Calculations on Hf₅Co₈Rh₂In₅ (I4/m) with r2SCAN meta-GGA yield a compression modulus of 152 GPa.
Calculations on GaBAs₂ (I4̄2d) with HSE06 hybrid DFT yield a computed minimum direct band gap of 1.63 eV.
With r2SCAN meta-GGA, we obtain for MnAl₄N₅ (I4̄) a formation energy from the elements of -1.3 eV/atom.
With r2SCAN meta-GGA, we obtain for PtGaSi (P4/nmm) a compression modulus of 143 GPa.
Calculations on VAsO₅ (P1) with r2SCAN meta-GGA yield a shear modulus μ of 7 GPa and a Young's modulus E of 15 GPa.
With r2SCAN meta-GGA, we obtain for TaCo₄Ge₄ (P2₁) a ρ_calc of 9.36 g/cm3, an energy above the convex hull of competing phases of 148 meV/atom, a cohesive energy of 4.79 eV/atom and a density of states at the Fermi level of 0.24 per eV per atom.
Calculations on BaCrO4 (R-3m) (no spin) with r²SCAN+U yield a computed bandgap of 2.9 eV. Experimentally, BaCrO4 (Pnma) has a band gap of 2.63 eV.
With HSE06 hybrid DFT, we obtain for CrSi2N4 (Fd-3m) a computed minimum direct band gap of 2.35 eV.
Calculations on Ca₂As₂O₇ (Imma) with r2SCAN meta-GGA yield a net magnetic moment μ of 0.0 μB per atom.
With r2SCAN meta-GGA, we obtain for RbSmGaH₇ (P1̄) (remark: 4f moments left out) a net magnetic moment μ of 0.0 μB per atom.
With r2SCAN meta-GGA, we obtain for K6Ag6BrF23 (Fmm2) a ρ_calc of 3.74 g/cm3, an energy above the convex hull of competing phases of 37 meV/atom and a cohesive energy of 3.06 eV/atom.
With r2SCAN meta-GGA, we obtain for Ti₂MnFe₃ (R3̄m) a shear modulus μ of 89 GPa and a Young's modulus E of 219 GPa.
Calculations on CdTi₂S₄ (Fd3̄m) (double counting: fixed, bands: pbesol, kelvin: 600) with PBEsol+DMFT at 600 K with a fixed double counting, paramagnetic yield a DMFT spectral gap in the paramagnetic state of 0.0 eV, a DMFT mass enhancement of 1.80, a Sommerfeld parameter γ per f.u. in dynamical mean-field theory (DMFT) of 32.8 mJ/(mol K²), a largest long-lived local moment along one axis in paramagnetic DMFT of 0.62 Bohr magnetons and a largest equal-time local moment along one axis in DMFT of 1.54 Bohr magnetons.
Calculations on FeF₃ (Pmma) with r²SCAN+U yield a ρ_calc of 3.69 g/cm3 and an energy above the convex hull of competing phases of 154 meV/atom. Experiment gives FeF3 (D0_12, R-3c) a density of 3.52 g/cm³.
With r2SCAN meta-GGA, we obtain for Al₉P (Cmcm) a volume of 16 Å³ per atom.
With PET-MAD, harmonic, on a structure that the potential relaxed and DFT didn't, we obtain for YCF₇ (P2₁) a minimum optical mode frequency at Γ from a machine-learning force field (MLFF, imaginary modes negative) of 4 cm^-1, a highest Γ-point phonon frequency without LO-TO splitting (machine-learning potential) of 1272 cm^-1, a lowest cell-doubling zone-boundary phonon frequency (MLIP, imaginary modes shown as negative) of -4 cm^-1 and a MLIP maximum phonon frequency of 1286 cm^-1.